1. amorphous InGaZnO4, Ga atom (bonded to 5 O; 3.86 Å from the defect) at an O vacancy holding one H (charge +1; as H on metal; the missing O was bonded to 1 In, 1 Ga and 1 Zn; nearest metals In at 1.9 Å, Ga at 2.3 Å, Zn at 2.4 Å, In at 2.8 Å and In at 3.4 Å): DFT (r2SCAN) (remark: not checked against measurements; a learned potential made the glass; without the cell's charged background, about 0.2 eV higher per unit of positive charge; with the core hole its sign may differ) initial-state Ga 1s binding-energy shift (relative to its element's mean in the defect-free film) 0.11 eV, initial-state Ga 1s binding-energy shift (relative to the same atom without the defect) 0.00 eV